Calculated properties

Q: What does HSE06 give for YInSe3 (R3m, #160)?
A: The computed Eg is 1.49 eV.

Q: What does r2SCAN give for tungsten digermanide (Pnma, #62)?
A: The magnetization M is 0.00 Bohr magnetons per atom.

Q: What does HSE06 give for defect chalcopyrite zinc gallium sulfide (I-4, #82)?
A: The computed Eg is 3.60 eV.

Q: What does r2SCAN give for Gd2Te5 (Cmcm, #63)?
A: The calculated density is 7.38 g cm⁻³, the formation energy ΔEcp relative to the most competing phases is 9 meV atom⁻¹, the cohesive energy per atom is 3.97 eV/atom and the D(EF) is 0.17 per eV per atom.